First-principles data

Within DFT-r2SCAN, a (100)-oriented TaZn₂N₃ surface (Cmc2₁) (9.7 Å film) is found to have a conduction band minimum below the vacuum level of 3.22 eV. a (112̄0)-oriented NaF₃ surface (R3̄m) (7.4 Å film) was studied in TPSS (remark: doubtful: it includes the strain energy of another functional's geometry), where its surface energy per unit area equals 0.20 J/m². Within DFT-PBEsol, neutral V(Ca) in ordered Sr₀.₅Ca₀.₅Ni₂Sn (P6̄m2) (32-atom cell) is found to have a near-Fermi-level density of states (DOS, window half-width ≈ 0.4 eV) of 0.682 states/eV per atom. The (110) surface of Heusler YAu2In (Fm-3m) (7.3 Å film) was studied in DFT-r2SCAN, where its near-Fermi-level density of states (DOS, window half-width ≈ 0.2 eV) equals 0.459 states/eV per atom. a (010)-oriented NiIrCr surface (P2₁/m) (6.2 Å film) was studied in vdW-DF-cx, where its calculated band-gap energy equals 0.00 eV. The (110) surface of Ba2FeBiO6 (Fm-3m) (11.7 Å film) was studied in DFT-HSE06 (remark: not the ground state), where its net magnetic moment μ equals 0.30 Bohr magnetons per atom. Ba2MgAgAl4 (C2/m) was studied in r²SCAN+SOC (remark: doubtful: it includes the strain energy of another functional's geometry), where its formation energy per atom equals -0.17 eV per atom. Within GAM, ZnZrHf₂P (Cmc2₁) (remark: doubtful: it relaxed to a cell whose proportions differ from the given one's by over 8%) is found to have a near-Fermi-level density of states (DOS, window half-width ≈ 0.4 eV) of 0.672 states/eV per atom and an enthalpy of mixing ΔH_mix from the Cmcm end members Zr₃ZnP and Hf₃ZnP of 4.393 meV per atom. a (001)-oriented Bi₂SO₆ surface (C2/c) (15.6 Å film) was studied in HISS, where its conduction band minimum below the vacuum level equals 2.07 eV. P(S) (site 1 of 3) in Pt₂HfS₃Se₃ (P3m1) (1 in 12) was studied in HSE06+D3(BJ) (remark: doubtful: it includes the strain energy of another functional's geometry), where its substitution energy equals 0.57 eV. Within DFT-PBEsol, Mn3Pt5 (P2/m) is found to have a unit-cell edge length a of 5.425 angstrom, a cell parameter along the b axis of 3.857 angstrom and a c-axis length of 5.437 angstrom. a (100)-oriented Pt₃Fe₂ surface (Fdd2) (9.2 Å film) was studied in r²SCAN+rVV10, where its electron work function equals 5.30 eV. Within DFT-PBEsol, CuRhHf₄ (P4/mmm) is found to have a bulk modulus of 144 GPa. Within HISS, Zr(Ni) (8-fold site) in Ni₄Ti₃ (R3̄) (12.5% Zr) is found to have a near-Fermi-level density of states (DOS, window half-width ≈ 0.4 eV) of 0.632 states/eV per atom. LaRh2B2N (I4/mmm) was studied in r²SCAN+rVV10, where its formation energy per atom equals -1.08 eV per atom. Within DFT-HSE06, AlAuTi (I4mm) is found to have a near-Fermi-level density of states (DOS, window half-width ≈ 0.4 eV) of 0.391 states/eV per atom. TaZr₅Ge₄ (P4/m) was studied in DFT-r2SCAN, where its volume per atom equals 18.9 A^3/atom. Within r²SCAN+SOC, Lu substituting for In in φ-AgIn2 (I4/mcm) (1 in 16) is found to have a near-Fermi-level density of states (DOS, window half-width ≈ 0.4 eV) of 0.369 states/eV per atom. Within MS-B86bl, a (100)-oriented Cu₂PtCo surface (I4/mmm) (7.3 Å film) is found to have a near-Fermi-level density of states (DOS, window half-width ≈ 0.2 eV) of 0.555 states/eV per atom, a spin polarization near the Fermi level of -33.44 % and a maximum site-projected spin moment of 2.043 μB. Sn₄Au₃AgLa₂ (P4̄m2) was studied in DFT-HSE06, where its near-Fermi-level density of states (DOS, window half-width ≈ 0.4 eV) equals 0.316 states/eV per atom. An atomically thin sheet of V₃GaIn₂C₃Ge₃ was studied in DFT-r2SCAN (remark: doubtful), where its electron work function equals 3.98 eV. Within DFT-HSE06, a vanadium substitutional on silicon in B2 iron monosilicide (1 in 16) (remark: doubtful: the average over energy may be far from the value at the Fermi level itself, and can even change the other way) is found to have a near-Fermi-level density of states (DOS, window half-width ≈ 0.4 eV) of 0.583 states/eV per atom. Within DFT-r2SCAN, Si(Al) (site 3 of 4) in Al₂Cu₃Ni (P3m1) (6.25% Si) is found to have a spin polarization near the Fermi level of -17.89 % and a maximum site-projected spin moment of 0.555 μB. Within DFT-r2SCAN, Ti substituting for Zr in Zr2PdNi3In2 (P-4m2) (1 in 8) is found to have a near-Fermi-level density of states (DOS, window half-width ≈ 0.4 eV) of 0.675 states/eV per atom. Within DFT-r2SCAN, Al(Mg) in Zn₂MgO₃ (C222₁) (1 in 8) is found to have a unit-cell edge length a of 4.537 angstrom, a cell parameter along the b axis of 13.69 angstrom, a c-axis length of 4.561 angstrom, a doped-site bond distance d_avg, averaged over the 4 nearest neighbours of 1.791 angstrom and a relative variation of the volume per atom of -0.012 %. Within PET-OMat-S (machine-learned potential), Pd₃Ni₂Co₅Fe₂ (C2/m) is found to have a volume per atom of 12.3 A^3/atom. The (100) surface of Ta4WC5 (C2/m) (4.5 Å film) was studied in DFT-r2SCAN, where its surface energy per unit area equals 3.40 J/m². ordered Sn₀.₅Si₃Ge₁.₅C₂ (P1) was studied in MS1, where its near-Fermi-level density of states (DOS, window half-width ≈ 0.4 eV) equals 0.122 states/eV per atom. A thin (101̄1)-oriented layer of MgB₂ (magnesium diboride) (about 11 Å thick, with Al for the outermost Mg) was studied in DFT (LDA), where its electron work function equals 4.59 eV. Bi(Si) in Ba₃SiO₅ (tribarium silicate) (P4̄3m) (1 in 4) was studied in DFT-r2SCAN, where its substitution energy equals 8.19 eV. Within PET-OMat-S (machine-learned potential), ordered Cd₀.₂Hg₀.₈Se₀.₈Te₀.₂ (I4̄m2) is found to have a minimum optical phonon frequency ω_min at the Γ point (imaginary modes negative) of 19.80 cm-1. An atomically thin sheet of WSTe (Pmma) (3 layers) was studied in HSE06+D3, where its mean nearest-neighbor separation equals 2.491 angstrom, its separation of the outermost nuclei along the surface normal equals 17.38 angstrom and its average interlayer spacing equals 6.838 angstrom.